| Crystal | Symmetry | Theory | Remark | ΔH<sub>f</sub> [eV/atom] |
|---|---|---|---|---|
| WRuCu2 | Cmcm | BLYP | doubtful: it includes the strain energy of another functional's geometry | 0.24 |